Simulation summary

With r²SCAN+rVV10, we obtain for an S atom (bonded to 2 Si and Co of the surface) of reacted COS (split into CO (on Co) and S (on Co and Si)) on CoSi2(111) without adsorbates, its outer trilayer consisting of one Co plane between two Si planes (coverage 0.91 per nm²) (remark: other products may be lower) a shortest adsorbate–surface S–Si distance of 2.26 Å, a length of the longest bond from sulfur to surface silicon of 2.34 Å, a length of the S-Co bond to the substrate of 2.27 Å and a height along the surface normal, measured from the adsorbate-free slab's topmost heavy atom of 1.5 Å.